First-principles data

* Sc3Rh2Ga3Ge in P-62m: r²SCAN electrons per atom (filled shells, Sc 3d) 1.8, band centre from the Fermi level (filled shells, Sc 3d) -2.27 eV, electrons per atom (filled shells, Rh 4d) 8.4, band centre from the Fermi level (filled shells, Rh 4d) -2.61 eV, electrons per atom (filled shells, Ga 4s) 1.2, band centre from the Fermi level (filled shells, Ga 4s) -6.50 eV
* Yb2Cu2Al in Immm: r²SCAN electrons per atom (filled shells, Al 3p) 2.5, band centre from the Fermi level (filled shells, Al 3p) -2.26 eV
* GaGeAsS in P3m1: r2SCAN+rVV10 electrons per atom (filled shells, Ga 4s) 1.1, band centre from the valence band top (filled shells, Ga 4s) -7.73 eV, electrons per atom (filled shells, Ga 4p) 1.7, electrons per atom (filled shells, Ge 4s) 1.3, band centre from the valence band top (filled shells, Ge 4s) -9.22 eV, electrons per atom (filled shells, Ge 4p) 2.6
* C7H6ClNO5 in P-1: r2SCAN+rVV10 electrons per atom (filled shells, C 2p) 2.5, band centre from the valence band top (filled shells, C 2p) -4.80 eV, electrons per atom (filled shells, H 1s) 0.5, band centre from the valence band top (filled shells, H 1s) -6.26 eV, electrons per atom (filled shells, O 2p) 4.6, band centre from the valence band top (filled shells, O 2p) -3.77 eV
* Yb2CuOsO6 in C2/m: r2SCAN+U electrons per atom (filled shells, Os 5d) 5.3, band centre from the Fermi level (filled shells, Os 5d) -5.40 eV, electrons per atom (filled shells, O 2p) 4.9, band centre from the Fermi level (filled shells, O 2p) -4.91 eV
* hexagonal As$_{3}$FO$_{12}$Sr$_{5}$ in #176: r²SCAN electrons per atom (filled shells, F 2p) 5.8, band centre from the valence band top (filled shells, F 2p) -2.28 eV
* orthorhombic InLa$_{4}$Pt$_{2}$ in #55: r²SCAN electrons per atom (filled shells, La 5d) 2.1, band centre from the Fermi level (filled shells, La 5d) -1.93 eV, electrons per atom (filled shells, La 4f) 0.2, band centre from the Fermi level (filled shells, La 4f) -1.81 eV, electrons per atom (filled shells, Pt 5d) 8.9, band centre from the Fermi level (filled shells, Pt 5d) -3.39 eV
* triclinic C$_{5}$H$_{12}$CuN$_{2}$O$_{4}$ in #2: r2SCAN+rVV10 electrons per atom (filled shells, N 2p) 2.5, band centre from the valence band top (filled shells, N 2p) -6.77 eV, electrons per atom (filled shells, H 1s) 0.7, band centre from the valence band top (filled shells, H 1s) -5.45 eV, electrons per atom (filled shells, Cu 3d) 9.3, band centre from the valence band top (filled shells, Cu 3d) -2.05 eV
* hexagonal Rh$_{3}$Ta$_{4}$ in #191: r²SCAN electrons per atom (filled shells, Ta 5d) 3.9, band centre from the Fermi level (filled shells, Ta 5d) -2.34 eV, electrons per atom (filled shells, Rh 4d) 8.2, band centre from the Fermi level (filled shells, Rh 4d) -3.18 eV
* tetragonal MoPd$_{12}$Sn$_{3}$ in #123: r²SCAN electrons per atom (filled shells, Sn 5p) 2.4, band centre from the Fermi level (filled shells, Sn 5p) -4.49 eV
* La4RuAg3 in P4/mmm: r²SCAN electrons per atom (filled shells, Ag 4d) 9.7, band centre from the Fermi level (filled shells, Ag 4d) -5.09 eV
* tetragonal AlGaS$_{4}$Zn in #82: r²SCAN electrons per atom (filled shells, Zn 3d) 10, band centre from the valence band top (filled shells, Zn 3d) -5.88 eV, electrons per atom (filled shells, Ga 4s) 0.9, band centre from the valence band top (filled shells, Ga 4s) -7.37 eV, electrons per atom (filled shells, Ga 4p) 1.7, electrons per atom (filled shells, Al 3p) 1.6